Computed values

compound  symmetry  functional  result
TaMn2Ga  P4/mmm  DFT-r2SCAN  length of lattice vector a 4.052 Å; c-axis length 3.346 Å; volumetric mass density 10.89 g/cm^3; mean NN distance 2.628 Å; avg. distance from Ta to its 14 NNs 2.798 Å
rhombohedral Y3Se2SF3  R32  r²SCAN+D3(BJ)  mean high-frequency relative permittivity 5.715; n∞ (orientational average) 2.391
trigonal intermetallic Mg3LaAl8  P3m1  HISS  density of states N(E) averaged over approximately EF ± 0.4 eV 0.328 states/eV per atom
tetragonal intermetallic SrMg4  I4/m  DFT-PBEsol  (ρλ)_c 17.74 10⁻¹⁶ Ω m²